Simulation summary

Q: What does r2SCAN give for a random alloy of Co2FeAl0.5Si0.5 (space group Fm-3m)?
A: The cell volume per atom is 11.1 Å^3/atom.

Q: What does r2SCAN give for a random alloy of MnPt0.5Rh0.5 (space group Pm-3m)?
A: The cell volume per atom is 14.5 Å^3/atom.

Task: estimate the r2SCAN result for a statistically disordered mixed crystal of ZnxCd1−xTiO3 (x = 0.25) (space group R-3).
Answer: cell volume per atom 11.4 Å^3/atom

Task: estimate the r2SCAN+rVV10 result for a statistically disordered mixed crystal of InxRu1−xSb (x = 0.733) (space group F-43m).
Answer: cell volume per atom 31.7 Å^3/atom